{"compound": "otherwise hydrogen-covered silicon (001)-(2×1) surface", "system": "reaction Si2H6(g) → Si2H5* + H* (dissociative adsorption) at the two atoms of one dimer (bare Si and bare Si), 2.36 nm² cell", "method": "transition-state theory on rev-vdW-DF2//r2SCAN+rVV10", "remark": "r2SCAN+rVV10 missed its lab check on barriers", "log10 r (r in s⁻¹ per free site), from the gas phase at 1 Torr and 400 °C": 2.8, "log10 r (r in s⁻¹ per free site), from the gas phase at 1 Torr and 600 °C": 2.6, "log10 r (r in s⁻¹ per free site), from the gas phase at 1 Torr and 800 °C": 2.5, "log10 r (r in s⁻¹ per free site), from the gas phase at 1 Torr and 1000 °C": 2.4, "log k (base 10, s⁻¹) referenced to the adsorbed state, T = 400 °C": 10.9, "log k (base 10, s⁻¹) referenced to the adsorbed state, T = 600 °C": 11.2}
{"compound": "a-SiO2 with 4.1 surface OH sites per nm²", "system": "etch step (*O)3SiF + CH2F2(g) → (*O)2SiF2 + *OCH2F (CH2F2 breaking the Si-O back bond), at the Si that starts bonded to F at 1.58, O at 1.60, O at 1.61 and O at 1.63 Å, whose 1.63 Å bond breaks, 1.45 nm² cell", "method": "transition-state theory on HSE06-D3(BJ)//r2SCAN+rVV10 with a ωB97M-V cluster correction", "remark": "r2SCAN+rVV10 missed its lab check on barriers; a lower path may exist; one patch of a glass that a learned potential made; one site of one small amorphous model; the reference surface relaxed to a lower form; the surface is metastable, as it has a lower form", "log₁₀ of the barrier-crossing rate (s⁻¹ per free site) from the gas phase at 25 °C and 1 Torr": -37.8, "log₁₀ of the barrier-crossing rate (s⁻¹ per free site) from the gas phase at 250 °C and 1 Torr": -20.7, "log₁₀ of the barrier-crossing rate (s⁻¹ per free site) from the gas phase at 600 °C and 1 Torr": -11.4, "decadic logarithm of the barrier-crossing rate constant in s⁻¹ from the adsorbed state at 25 °C": -32.8, "decadic logarithm of the barrier-crossing rate constant in s⁻¹ from the adsorbed state at 250 °C": -13.6, "decadic logarithm of the barrier-crossing rate constant in s⁻¹ from the adsorbed state at 600 °C": -3.3}
{"compound": "Si(001)-(2×1):H", "system": "reaction Ge2H6(g) + H* → GeH3* + GeH4(g) (exchange with a surface group; the molecule's Ge atom gives one of its own H atoms to the leaving group, and takes the surface's) at a surface Ge atom next to Ge, 2.36 nm² cell", "method": "transition-state theory on ωB97M-V//r2SCAN+rVV10", "remark": "not checked against measurements", "log10 r (r in s⁻¹ per free site), from the gas phase at 1 Torr and 400 °C": -7.0, "log10 r (r in s⁻¹ per free site), from the gas phase at 1 Torr and 600 °C": -4.6, "log10 r (r in s⁻¹ per free site), from the gas phase at 1 Torr and 800 °C": -3.0, "log10 r (r in s⁻¹ per free site), from the gas phase at 1 Torr and 1000 °C": -1.9, "log k (base 10, s⁻¹) referenced to the adsorbed state, T = 400 °C": 0.6, "log k (base 10, s⁻¹) referenced to the adsorbed state, T = 600 °C": 3.7}
{"compound": "β-Si3N4(0001) with surface group densities of 6.0 nm⁻² for NH2 and 6.0 nm⁻² for NH", "system": "etch step (*N)2(*NH)GeF + H2O(g) → (*N)2GeF(OH)···*NH2 (H2O adding across the Ge-N back bond (to *NH); Ge in place of the reacting Si atom), 1.50 nm² cell", "method": "transition-state theory on r2SCAN+rVV10", "remark": "this method missed its lab check on barriers", "log₁₀ of the barrier-crossing rate (s⁻¹ per free site) from the gas phase at 25 °C and 1 Torr": -11.2, "log₁₀ of the barrier-crossing rate (s⁻¹ per free site) from the gas phase at 250 °C and 1 Torr": -5.8, "log₁₀ of the barrier-crossing rate (s⁻¹ per free site) from the gas phase at 600 °C and 1 Torr": -2.7, "decadic logarithm of the barrier-crossing rate constant in s⁻¹ from the adsorbed state at 25 °C": -8.9, "decadic logarithm of the barrier-crossing rate constant in s⁻¹ from the adsorbed state at 250 °C": -0.4, "decadic logarithm of the barrier-crossing rate constant in s⁻¹ from the adsorbed state at 600 °C": 4.1}